r²SCAN+rVV10 run on otherwise hydrogen-covered silicon (110) face, band of the torsion of SiH bonded to Si (mixed with the bend of H bonded to two Si; one mode per cell) at the reacting site after the step SiH2Cl* → SiH* + HCl(g) (at two bonded surface atoms (Si-SiH2Cl and Si-H)), 1.3 nm² supercell (remark: the product may have lower forms) finished: harmonic frequency ω = 519 cm^-1, harmonic wavenumber ν̃ of the deuterated analogue (D instead of H) = 379 cm^-1
HSE06 at r²SCAN's lattice run on 4H-SiC, pair made of O in an interstitial position and N in an interstitial position, 4H polytype, charge +1, Cs symmetry, local vibrational mode: the 3rd highest of 5 found about its light atoms, shared by the defect's N and O finished: harmonic frequency ω = 1054 cm^-1